Simulation summary

According to r²SCAN+rVV10, monoclinic Cs2PbHg2Te4 in C2/m has a distance to the next valence band of 0.36 eV.

At the r²SCAN shifted to the HSE06 gap level, monoclinic LaTiF7 in P21/c shows a refractive index at long wavelengths of 1.54, an electronic permittivity of 2.39, a refractive index at 589 nm of 1.56, a birefringence at long wavelengths of 0.014, a birefringence at 589 nm of 0.015 and a Abbe number of 53.

According to r²SCAN+rVV10, Ba4PAt3 in Cmmm has a mean Bader basin volume (Ba) of 31.7 Å³, a mean Bader basin volume (P) of 45.1 Å³ and a mean Bader basin volume (At) of 57.2 Å³.

According to r²SCAN+rVV10, trigonal Cs3Ag2PdCl9 in P-3m1 has a permittivity at 633 nm (ε1) of -1.1 and a permittivity at 633 nm (ε2) of 3.2.

According to DFT (r2SCAN), trigonal Tl6TeS2 in P31m has a r2SCAN gap without the coupling of 1.12 eV.

At the DFT (r2SCAN) level, tetragonal YAgAu in I4mm shows a states at the Fermi level of 0.36 per eV per atom.

At the DFT (r2SCAN) level, trigonal Li2VHO2 in P-3m1 shows a hole mass (in the ab plane) of 1.6 m_e.

According to DFT (r2SCAN), orthorhombic NpPu2N3 in Immm has a states at the Fermi level of 0.71 per eV per atom.

At the hybrid DFT (HSE06) level, monoclinic CsW(PO4)2 in C2/m shows a sizes of the largest moments within atomic spheres (W) of 0.45 μB.

According to DFT (r2SCAN), hexagonal UReB3 in P63/mmc has a shear modulus of 195 GPa, a Young's modulus of 465 GPa, a Poisson ratio of 0.19, a density of 13.4 g/cm³, a hydrostatic bulk modulus of 250 GPa and a universal anisotropy index of 0.04.

At the DFT (r2SCAN) level, tetragonal La2MnIr3Ge4 in P-4m2 shows a net magnetic moment of 0.00 μB per atom.

At the DFT (r2SCAN) level, Ba2AcNbO6 in R-3 shows a mean Bader charge (Ba) of 1.57 e, a mean Bader charge (Ac) of 2.22 e, a mean Bader charge (Nb) of 2.87 e and a mean Bader charge (O) of -1.37 e.